Computed values

HSE06+D3 run on Zn3Fe2Al4Te12 (space group I-42m) finished: calculated least direct gap = 1.29 eV, calculated band gap with spin-orbit coupling = 1.14 eV, density = 5.40 g/cm³, energy above competing phases = 75 meV/atom
HSE run on orthorhombic SnOF2 (space group Immm) finished: calculated least direct gap = 4.31 eV, density = 4.90 g/cm³ [lab value: SnOF2 (cubic): density = 4.77 g/cm³]
r2SCAN+U run on rhombohedral In3MoO6 (space group R3) finished: calculated least direct gap = 1.07 eV
r²SCAN run on Lu2MgSnO6 (space group P21/c) finished: calculated least direct gap = 4.76 eV